DFT results

Within HSE06, RbYS₂O₈ (P-3, #147) is found to have a calculated lowest direct bandgap of 7.63 eV and a calculated E_gap with SO coupling of 7.62 eV.
SnScF₅ (Immm, #71) was studied in r2SCAN, where its heat of formation equals -3.37 eV/atom.
Within r²SCAN+rVV10, BiLa₆Sb₂Se₃ (C2/m, #12) is found to have a 46 component of the elastic stiffness tensor in Voigt notation of -11.0 GPa.
AlAuCa (P-62m, #189) was studied in r2SCAN, where its orbital-resolved DOS at EF for Ca 3d (eV⁻¹ per Ca atom) equals 0.53, its orbital-resolved DOS at EF for Au 5d (eV⁻¹ per Au atom) equals 0.086 and its orbital-resolved DOS at EF for Al 3p (eV⁻¹ per Al atom) equals 0.57.
Within HSE06, YBe₂B₅O₁₁ (Pna2₁, #33) is found to have a calculated lowest direct bandgap of 7.27 eV and a calculated E_gap with SO coupling of 7.25 eV.
Within r2SCAN, HgRb₂CsF₅ (I4/mcm, #140) is found to have a heat of formation of -2.44 eV/atom.
Within r²SCAN+rVV10, Ba₄Sb₂N (I4/mmm, #139) is found to have a net spin moment of 0.11 μ_B/atom.
HfNiPdZn (I-4m2) was studied in r2SCAN, where its density of states at the Fermi level equals 0.34 per eV per atom.
Within r²SCAN+rVV10, C₁₇H₁₅BrO (C2, #5) is found to have an electron effective mass m* of 12.00 mₑ.
Within r2SCAN, Ir4Si5 (P-4c2) is found to have an E_coh with spin-orbit coupling of 6.08 eV/atom.
Pd₉Nb₂Sb (P4/mmm, #123) was studied in r2SCAN, where its heat of formation equals -0.38 eV/atom.
Within r2SCAN, Ir₂Nb₂GeSi (Pm, #6) is found to have an electron DOS mass mde of 0.39 mₑ, an electron effective density of states (Nc) at 300 K of 6.1e+18 per cm³, an energy distance from the lowest conduction band to the next of 0.04 eV, a hole effective mass mp* of 0.74 mₑ, a mdh* of 1.9 mₑ and a Nv at 300 K of 6.6e+19 per cm³.